Formula	Space group	Case	Functional	Azimuthally averaged tensile surface stress [N/m]
Ca3Ir4Si4	I-43m	(110) surface, ending in half a plane of Ca over Si	r2SCAN	1.0